First-principles data

rupture of the Ge–H bond in GeH(GeH3)2-H (a cluster representing germanium) on reaction with OH⁻ in aqueous medium, direct mechanism with no adduct intermediate, 3 additional explicit waters, etchant concentration 1 mol/L | ωB97M-V/SMD//B3LYP-D4 (remark: this method missed its lab check; no saddle was found, so a constrained structure stands in for it) | Gibbs energy of the first transition state relative to the separated reactants (Ge-O forms and Ge-H breaks, 25 °C) 121.4 kJ/mol
the aqueous cleavage of the Si-N bond of SiF3-NH2 (a cluster model of silicon nitride) by HF2⁻, 3 further explicit waters, etchant at 1 mol/L, associative path | ωB97M-V/C-PCM//B3LYP-D4 (remark: this method missed its lab check; no saddle was found, so a constrained structure stands in for it) | Gibbs energy of the first transition state relative to the separated reactants (Si-F forms, 25 °C) 35.6 kJ/mol